Calculated properties

compound, space group, functional, theoretical minimum direct band gap [eV], theoretical density [g/cc], energy above the convex hull of competing phases [meV atom⁻¹]
KSnAs, "P6_3mc, no. 186", HSEsol, 0.95, 4.20, -49